DFT results

compound, symmetry, system, functional, remark, surface energy [J/m2]
hexagonal NaSc2S3, P6_3/mmc, (0001) facet, r2SCAN meta-GGA, -, 0.64
Cu4Zn3Ga, P4/mmm, (112) surface, r2SCAN meta-GGA, -, 1.22
tetragonal NiGeTeO6, P4_2nm, (110) facet, r2SCAN+U, -, 1.27
cubic USi3, Pm-3m, (110) facet, r2SCAN meta-GGA, -, 1.50
orthorhombic Hf2Sb3Te, Pnnm, (110) facet, r2SCAN+rVV10, -, 0.79
cubic Zr3Ga3C, Fd-3m, (331) facet, r2SCAN meta-GGA, -, 1.53
Hf6Rh7Ga16, Fm-3m, (100) surface, r2SCAN meta-GGA, -, 1.65
triclinic WSb14O24, P1, (-111) facet, r2SCAN meta-GGA, -, 0.14
cubic Li2IrGa, F-43m, (331) facet, r2SCAN meta-GGA, -, 1.14
rock-salt SnSb, Fm-3m, (100) facet, r2SCAN meta-GGA, -, 0.32
hexagonal Nd2RuAl3, P6_3/mmc, (11-20) facet, r2SCAN+rVV10, -, 1.54
alpha-RbN3, I4/mcm, (312) surface, r2SCAN meta-GGA, -, 0.24
orthorhombic HoFeCo, Imma, (103) facet, r2SCAN meta-GGA, -, 1.72
hexagonal Sc2MgN, P6_3/mmc, (0001) facet, r2SCAN meta-GGA, -, 1.07
Tb2RhIr, Fm-3m, (211) surface, r2SCAN meta-GGA, -, 1.57
tetragonal CaBe2N2, I4/mcm, (103) facet, r2SCAN+rVV10, -, 1.45
tetragonal MgZnSnO4, P4_122, (211) facet, r2SCAN meta-GGA, may be polar, 1.68
monoclinic Al5Sb3Te3, Cm, (13-3) facet, r2SCAN meta-GGA, may be polar, 0.57
orthorhombic Tc3Fe13, Amm2, (131) facet, r2SCAN meta-GGA, -, 2.72
Li2Pd3Au7, Fmmm, (111) surface, r2SCAN+rVV10, -, 1.39
hexagonal Nb2Mn3Al, P6_3/mmc, (10-13) facet, r2SCAN meta-GGA, -, 2.32
monoclinic Ag2ZnSiO4, Pc, (011) facet, r2SCAN+rVV10, -, 0.89
tetragonal Li2In5, P4/mbm, (001) facet, r2SCAN meta-GGA, -, 0.47
Ag2CdSiTe4, I-4, (102) surface, r2SCAN+rVV10, -, 0.44
tetragonal AgCuAl2Te4, I-4, (110) facet, r2SCAN meta-GGA, -, 0.47
trigonal V2C, P-3m1, (0001) facet, r2SCAN meta-GGA, -, 2.96
half-Heusler DyNiBi, -, "(210) facet, NSP calculation", r2SCAN meta-GGA, -, 1.30
tetragonal Cu2CdO4, I4_1/amd, (105) facet, r2SCAN+U, may be polar, 0.90
rhombohedral Ca3UO6, R-3, (21-34) facet, r2SCAN+rVV10, -, 1.22
trigonal BaRu2O6, P-31m, (11-22) facet, r2SCAN meta-GGA, -, 0.76
tetragonal Mg2Zn3SeS4, I-4m2, (101) facet, r2SCAN+rVV10, -, 0.77
monoclinic Sr2AgAl3, Cm, (20-1) facet, r2SCAN meta-GGA, -, 0.56